Computed values

With DFT-r2SCAN, we obtain for La8InGa2 (C2/m, #12) a 5d-projected electron count per La site in the occupied bands of 2.3, a mean energy of the filled lanthanum 5d states measured from the Fermi level of -1.07 eV, a 4f-projected electron count per La site in the occupied bands of 0.1, a mean energy of the filled lanthanum 4f states measured from the Fermi level of -0.74 eV, a 5s-projected electron count per In site in the occupied bands of 1.2 and a mean energy of the filled indium 5s states measured from the Fermi level of -5.24 eV. With r2SCAN+U, we obtain for Sr5Co2F16 (Ccce, #68) a minimum cobalt–fluorine bond distance d_min of 1.88 Å and a minimum strontium–fluorine bond distance d_min of 2.44 Å. Calculations on HoRhZn (Pnma, #62) with DFT-r2SCAN yield an average Bader volume of Ho of 16.0 Å3, an average Bader volume of Rh of 23.3 Å3 and an average Bader volume of Zn of 15.5 Å3. With DFT-r2SCAN, we obtain for LaZn (Pnma) an average net Bader charge per La atom of 1.08 e and an average net Bader charge per Zn atom of -1.08 e.